First-principles data

According to HSE03, Pd2Co8Ni in C2/m has a magnetic moment per atom of 1.57 μ_B/atom.
According to EV93, the (001) face of Fe2Pt in I4_1/amd (16.9 Å thin film) has a magnetic moment per atom of 2.00 μ_B/atom.
According to HSE06 hybrid DFT, BaMo2F8 in Immm (remark: not the ground state) has a magnetic moment per atom of 0.55 μ_B/atom.
At the HSE06 hybrid DFT level, the (11-20) face of NaTl2CrCl6 in P-3m1 (10.3 Å thin film) shows a magnetic moment per atom of 0.30 μ_B/atom.